{"formula": "orthorhombic MgGeN2", "sg": "Pna21, No. 33", "xc": "HSE06 hybrid DFT", "phonon thermal conductivity in the direction of highest conductivity at room temperature from HSE06 Boltzmann transport calculations [W/(m K)]": 69.63}